DFT results

[r2SCAN ΔSCF on r2SCAN+rVV10 geometries] AlN(0001), with three F for every four top Al atoms, surface Al atom (bonded to 3 N and F; 1.8 Å below the adsorbate-free surface's top heavy atom) beside intact adsorbed HF, coverage 1.00 per nm² (remark: its lab check passed, but had no case like this; the slab has an unscreened polarization field; partly dissociated, with a bond stretched by over 18%; a bond of the surface opens): Al 2p3/2 XPS shift due to final-state effects, measured from the substrate's own peak = 0.30 eV